First-principles data

Within PBEsol, Si(001) + 1 P + 2 H − 2 Si (structure 929182) is found to have an energy relative to the initial configuration of -0.16 eV.
Within DFT (r2SCAN), HfO2: polar orthorhombic HfO2 with 2 O, 1 Zr and 2 H added, and 1 Hf removed, in charge state +2, structure 4dcd9a is found to have an energy relative to the initial configuration of -1.22 eV.
Within PBEsol, GaN: GaN with 1 C, 1 Mg and 1 H added, and 1 Ga and 2 N removed, structure a1cdfa is found to have an energy relative to the initial configuration of -0.40 eV.